Simulation summary

According to r2SCAN+rVV10, C<sub>2</sub>H<sub>2</sub> adsorbed on H-terminated Si(100)-(2×1) with one H per dimer atom (intact molecule, surface coverage 0.85 nm^-2) (remark: not checked against measurements; at best metastable, as a reacted form is lower in r2SCAN+rVV10) has an adsorption energy (negative if bound) of -0.13 eV.
According to harmonic transition-state theory on rev-vdW-DF2, the reaction cyclo[CCHCHCHCH]* + O* → cyclo[CCCHCHCH]* + OH* on Ru(10-11) (remark: this method missed its lab check on barriers) has a log10(k<sub>f</sub>/s⁻¹) at 200 °C, per site at unit coverages of -2.0, a log10(k<sub>f</sub>/s⁻¹) at 300 °C, per site at unit coverages of 0.6, a log10(k<sub>f</sub>/s⁻¹) at 400 °C, per site at unit coverages of 2.5 and a base-10 logarithm of the per-site reverse rate constant in s⁻¹ at 300 °C and unit coverages of 4.6.
According to RPBE//rev-vdW-DF2, the surface reaction Al(CH<sub>3</sub>)<sub>2</sub>Cl_ads → Al(CH<sub>3</sub>)Cl_ads + CH<sub>3</sub>_ads over Cu(111) (remark: this method puts whole depositions too far uphill) has a reaction energy E<sub>rxn</sub>, non-interacting separate adsorbates of 0.35 eV.
At the LAK ΔSCF on r2SCAN geometries level, an O atom (bonded to 1 H at 0.97 Å, 1 Ti at 2.06 Å and 1 Zr at 2.12 Å; bonded to the added H; 1.9 Å into the monoclinic ZrO2(010) from the electrode's outer plane) at interstitial H (2.0 Å into the monoclinic ZrO2(010) from the electrode's outer plane) in a stack of m-ZrO<sub>2</sub>(010) with TiN(001) top and bottom electrodes and 5.5 additional O atoms per nm² (remark: atoms' shifts narrowly missed their lab check; one small model of the interface) shows a defect-induced shift in the O 1s binding energy of the same atom of 2.06 eV.
At the CCSD(T)//ωB97X-D3(BJ) level, dissociative electron attachment to gas-phase GeH<sub>2</sub>(NH<sub>2</sub>) forming NH<sub>2</sub>⁻ and GeH<sub>2</sub> (remark: not checked against measurements) shows a thermodynamic threshold energy at 0 K of 1.80 eV.
According to r2SCAN, an O atom (bonded to 4 Zn; 3.09 Å from the defect) at an O vacancy holding one H (charge +1; as H on metal; the missing O was bonded to 1 In and 2 Zn; nearest metals Zn at 1.8 Å, In at 2.2 Å, Zn at 2.3 Å, In at 2.8 Å and Ga at 3.1 Å) in a-InGaZnO<sub>4</sub> obtained at a quenching rate of 270 K ps⁻¹ (remark: not checked against measurements; a learned potential made the glass; includes a lasting rearrangement of the glass; without the cell's charged background, about 0.2 eV higher per unit of positive charge; with the core hole its sign may differ) has an initial-state O 1s core-level binding energy shift relative to the O average in the defect-free film of 0.10 eV and an O 1s binding energy shift in the initial-state approximation, relative to the same atom without the defect of -0.34 eV.
At the LDA level, perovskite SrTiO3 with 2 Hf for Ti in 8 formula units (one quasi-random cell, stress-free) (remark: not checked against measurements) shows a ΔE vs. 0.75 SrTiO<sub>3</sub> (perovskite) + 0.25 SrHfO<sub>3</sub> (perovskite) of 61.3 meV per formula unit.
According to HSE06, Hf-site Al in HZO (HfZrO<sub>4</sub>) (space group Pc) (polar orthorhombic phase, Hf and Zr in alternate (001) planes, charge 0, spin 1/2, about C1 symmetry, nucleus: O with 2 Hf at 2.01 to 2.23 Å and 1 Zr at 2.17 Å, 2.67 Å from the atom with the most spin) (remark: a lower, rearranged state exists) has a ¹⁷O isotropic hyperfine coupling constant of -11.2 MHz, an axial component of the ¹⁷O hyperfine tensor, (A∥ − A<sub>iso</sub>)/2 of -9.71 MHz, a ¹⁷O quadrupole coupling constant of 1.76 MHz, an asymmetry parameter of the electric-field-gradient (EFG) tensor of 0.56, an atomic spin population (Voronoi partitioning) of 0.054 electrons and a s-projected spin magnetization within the atom's PAW sphere of 0.002 electrons.
At the PBEsol level, HfO<sub>2</sub> with the monoclinic P21/c structure, La acceptors on 6.25% of the cation sublattice, O-site vacancies (1.56%) providing charge compensation (+3% biaxial strain relative to the polar phase's (001) plane, lowest-energy orientation for this phase, one Hf<sub>30</sub>La<sub>2</sub>O<sub>63</sub> SQS cell) (remark: not checked against measurements) shows a shortest pseudocubic lattice parameter of 5.106 Å, a middle pseudocubic lattice parameter of 5.195 Å and a longest edge of the pseudocubic cell of 5.417 Å.
According to scalar-relativistic r2SCAN, the Ga–Sr pair (neutral atoms, isolated) (lowest electronic state identified) has an energy spacing of the two most stable electronic configurations identified at an interatomic distance of 0.7 Å of 0.52 eV, an energy spacing of the two most stable electronic configurations identified at an interatomic distance of 0.8 Å of 0.10 eV, an energy spacing of the two most stable electronic configurations identified at an interatomic distance of 0.9 Å of 0.22 eV, an energy spacing of the two most stable electronic configurations identified at an interatomic distance of 1 Å of 0.50 eV, an energy spacing of the two most stable electronic configurations identified at an interatomic distance of 1.1 Å of 0.67 eV and an energy spacing of the two most stable electronic configurations identified at an interatomic distance of 1.2 Å of 0.72 eV.
At the HSE06 (partly with r2SCAN force constants) + T-matrix and Boltzmann transport level, C-site Zr in 4H-silicon carbide (4H phase, Zr displaced from the quasi-cubic C site on relaxation, +2 charge state, 1×10²⁰ defects per cm³, without phonon-electron scattering, isotropic average) (remark: the same calculation in r2SCAN missed its lab check on dopants that give free carriers; the defect's scattering is probably a little low; from a small supercell, whose images affect the defect strongly) shows a 200 K lattice thermal conductivity of 177 W/mK, a 400 K lattice thermal conductivity of 92.9 W/mK and a 600 K lattice thermal conductivity of 69.7 W/mK.
According to optB88-vdW//r2SCAN+rVV10, methoxytrimethylsilane adsorbed on TiN(100) (clean surface) (1.16 nm² surface unit cell) (remark: not checked against measurements) has a molecular adsorption energy (negative if bound) of -0.99 eV.
At the optB88-vdW on rev-vdW-DF2 geometries level, an ordered monolayer of the sulfonic acid C8H18O3S (R-SO3H → RSO3* + H*, R = octyl, H* on a surface anion) on bare monoclinic HfO2(001) (3.79 molecules per nm², 1 per cell) (remark: not checked against measurements) shows a reaction energy per molecule relative to the uncoated surface and gas-phase molecules (negative = favorable) of -3.85 eV.
At the r2SCAN level, the coherent interface of Cu(111) with two sheets of h-BN (matched at 1:1 surface cells, rotated by 0°, BN strained by 0.7% and 0.7%) (remark: this method missed its lab check; an idealized interface) shows a W<sub>ad</sub> of 0.15 J/m2.
According to PBEsol, MoGe2 (space group Pnma) (r2SCAN structure, axes b < a < c) has a Sharvin conductance per unit area through the (001) plane of 0.0928 ×10¹⁵ S/m², a Sharvin conductance per unit area through the (100) plane of 0.0875 ×10¹⁵ S/m², a Sharvin conductance per unit area through the (010) plane of 0.105 ×10¹⁵ S/m², a Sharvin conductance per unit area through the (110) plane of 0.103 ×10¹⁵ S/m², a Sharvin conductance per unit area through the (101) plane of 0.0930 ×10¹⁵ S/m² and a Sharvin conductance per unit area through the (011) plane of 0.106 ×10¹⁵ S/m².
At the HSE06 on r2SCAN geometries level, an O atom (bonded to 3 Ga; 3.72 Å from the defect) at interstitial H (charge -1; as a hydroxyl; nearest metals Zn at 2.4 Å, Ga at 2.5 Å, Zn at 2.6 Å, Ga at 2.7 Å and Zn at 2.7 Å) in amorphous In-Ga-Zn oxide (In:Ga:Zn = 1:2:1) (remark: such values missed their lab check; a learned potential made the glass; it may ionize in a larger cell; metals trap two of the electrons, and in HSE06 such forms are almost never as stable as charge +1) shows a nuclear quadrupole coupling constant C_Q of ¹⁷O of 5.92 MHz.
According to transition-state theory on HSE06-D3(BJ)//r2SCAN+rVV10, the reaction [C4H10O3P]* + Mo(cht)(CO)3 → [C4H10O3P]Mo(cht)(CO)2* + CO (Mo(cht)(CO)3 = tricarbonyl(cycloheptatriene)molybdenum) at a full inhibitor layer of butylphosphonic acid (bound by BuPO3H2 + OH* → PC4H10O3* + H2O; 3.4 per nm²) on amorphous SiO<sub>2</sub> surface bearing 4.1 OH groups per nm² (at a gas pressure of 10 Pa, in a 1.45 nm² simulation cell) (remark: not checked against measurements; one patch of a glass that a learned potential made; the separated products may be too high; the slab has a lower form; with estimated vibrations) has a −k<sub>B</sub> d ln k<sub>des</sub>/d(1/T) of the gaseous product at 250 °C of 0.77 eV and a base-10 logarithm of the product desorption rate constant in s⁻¹ at 250 °C of 7.7.
At the r2SCAN level, Al-site Ni in w-aluminum nitride (overall spin moment 3 μB when the defect charge is 0, 2 μB when it is -1) (remark: such barriers missed their lab check, and real ones can be far lower) shows a Marcus-theory energy barrier to electron capture, initial charge 0 of 2.20 eV, a classical hole capture barrier at charge -1 from the configuration coordinate diagram of 1.01 eV and a Marcus barrier for valence-band hole capture by the -1 charge state of 0.85 eV.
At the r2SCAN-D4//ωB97X-D3(BJ) level, gas-phase CH<sub>2</sub>ClBr fragmenting into CH<sub>2</sub>Br and atomic chlorine (remark: not checked against measurements) shows a bond dissociation energy at 0 K of 3.22 eV.
At the RPBE + defect scattering theory level, an interstitial S atom in titanium disilicide (TiSi<sub>2</sub>) (space group Fddd) (a < b < c) (remark: not checked against measurements; a host atom left its site as it relaxed) shows a Δρ<sub>0</sub>,avg/c in the dilute limit of 15.0 μΩ cm per at.%.
According to r2SCAN+rVV10, HfO<sub>2</sub> in the tetragonal P42/nmc structure with Mg replacing 6.25% of the cations, charge-balanced by vacancies on 3.12% of the O sites (+2% biaxial strain relative to the polar phase's (001) plane, lowest-energy orientation for this phase, one Hf<sub>30</sub>Mg<sub>2</sub>O<sub>62</sub> SQS cell) (remark: the tetragonal cell is distorted, and is tetragonal only on average) has a mean Mg charge state from Bader partitioning, positive for electron loss of 1.77 e, a mean Hf charge state from Bader partitioning, positive for electron loss of 2.73 e and a mean O charge state from Bader partitioning, positive for electron loss of -1.38 e.
According to PBE0-D3(BJ)/SMD//B3LYP-D4 with no outer waters, the aqueous conversion of [Ru(HO2)(OH)(H2O)4]²⁺ (octahedral, triplet, ligand bound by 1 O, protonated at O) to [Ru(HO2)(OH)(H2O)4]²⁺ (octahedral, singlet, ligand bound by 1 O, protonated at O) (ligand, in any protonation state: peroxide) (remark: not checked against measurements) has a standard Gibbs energy change at 25 °C of 11.1 kJ mol⁻¹.
According to r2SCAN+rVV10, Sr<sub>3</sub>Ti<sub>2</sub>O<sub>7</sub> in the Ruddlesden-Popper structure with potassium on strontium sites and tantalum on titanium sites (1 K and 1 Ta in 2 formula units) (lowest arrangement found, stress-free, space group Amm2) (remark: not checked against measurements) has a proportion of the valence band edge derived from oxygen states of 0.98, a Ti weight at the conduction band minimum (CBM) of 0.66 and a Ta weight at the conduction band minimum (CBM) of 0.28.
According to rev-vdW-DF2, F_Nb in Nb(110) (site depth 4.6 Å) (optimized geometry has F off its nominal site) has a F z-coordinate relative to the top atoms of the clean slab (positive towards vacuum) of -4.61 Å, a deviation of the fluorine atom from the regular lattice position of 1.24 Å, a shortest F–Nb distance of 2.25 Å, a F Bader charge of -0.83 e and a Δr<sub>max</sub> (host atoms) of 0.21 Å.